DFT results

GGA-PBEsol run on RuPt [P4/mmm], +0.8% biaxial strain in the (001) plane finished: electronic density of states near the Fermi level (within about 0.2 eV) = 1.357 states/eV per atom, average Fermi velocity = 4.765 10⁵ m/s, E_strain = 2.621 meV/atom, mean in-plane stress σ∥ (positive = tensile) = 3.648 GPa
GGA-PBEsol run on GeSi7 [R3, #146], -3% isotropic strain within the (0001) plane finished: electronic density of states near the Fermi level (within about 0.2 eV) = 0.153 states/eV per atom, mean in-plane stress σ∥ (positive = tensile) = -5.904 GPa
GGA-PBE run on NiFe [R-3m, #166] finished: electronic density of states near the Fermi level (within about 0.2 eV) = 0.898 states/eV per atom, average Fermi velocity = 3.497 10⁵ m/s, electron spin polarization in an energy window around EF = -45.93 %, maximum spin magnetic moment on a single atom = 2.430 μB [experimental value: Fe0.5Ni0.5 (alloy, Fm-3m): ordered moment 2.54 μB (single crystal, for Fe, 300 K, disordered, neutron scattering)]
GGA-PBE run on CoNiSi4 [P4/mmm], +1.5% biaxial strain in the (001) plane finished: electronic density of states near the Fermi level (within about 0.2 eV) = 0.178 states/eV per atom
GGA-PBEsol run on NbRuSr2O6 [I4/m, #87], -1.6% isotropic strain within the (001) plane finished: electronic density of states near the Fermi level (within about 0.2 eV) = 0.327 states/eV per atom, electron spin polarization in an energy window around EF = -74.47 %, maximum spin magnetic moment on a single atom = 0.748 μB, E_strain = 6.909 meV/atom, mean in-plane stress σ∥ (positive = tensile) = -5.593 GPa
MS2 run on Zr2GeSi3 [C2, #5], same cell size and shape as Ti2GeSi3 finished: electronic density of states near the Fermi level (within about 0.2 eV) = 0.289 states/eV per atom
GGA-PBE run on PtNiGeSi [P21/m], +2% uniaxial strain along [100] finished: electronic density of states near the Fermi level (within about 0.2 eV) = 0.363 states/eV per atom, E_strain = 2.689 meV/atom, uniaxial stress (+ tensile, − compressive) = 3.140 GPa
PBE+D3(BJ) run on hcp cadmium metal [P6_3/mmc, #194] finished: electronic density of states near the Fermi level (within about 0.2 eV) = 0.242 states/eV per atom, average Fermi velocity = 13.33 10⁵ m/s